First-principles data

pristine Cu(111), reaction [C5H7O2]* + Hf(NMe2)4 → NMe2* + [C5H7O2]Hf(NMe2)3* (Hf(NMe2)4 = tetrakis(dimethylamido)hafnium) at a full inhibitor layer of acetylacetone (enol) (bound by Hacac → C5H7O2* + ½ H2; 2.7 per nm²), less one molecule per cell,, 1.48 nm² cell, gas at 10 Pa; transition-state theory on optB88-vdW//r2SCAN+rVV10 (remark: not checked against measurements; a product has no bond to the surface, and might desorb; from a constrained structure, not a true saddle; with estimated vibrations); log10 k_r (reverse reaction, k_r in s⁻¹) at 250 °C: 7.0